Simulation summary

* monoclinic lanthanum monosilicate: HSE06 electronic permittivity 3.43, lowest optical vibration at Γ 87 cm⁻¹, highest vibration at Γ, with the longitudinal shift 1043 cm⁻¹
* bixbyite-type aluminum(III) oxide: HSE06 electronic permittivity 3.01, lowest optical vibration at Γ 248 cm⁻¹, highest vibration at Γ, with the longitudinal shift 892 cm⁻¹ [experimental value: Al2O3 (R-3c): electronic permittivity = 3.1 (single crystal, 300 K)]
* SrY2F8 (C2/m): r2SCAN0 electronic permittivity 2.28, lowest optical vibration at Γ 10 cm⁻¹, highest vibration at Γ, with the longitudinal shift 533 cm⁻¹
* ThHfO4 (P2/c): r2SCAN electronic permittivity 4.41, lowest optical vibration at Γ 104 cm⁻¹, highest vibration at Γ, with the longitudinal shift 704 cm⁻¹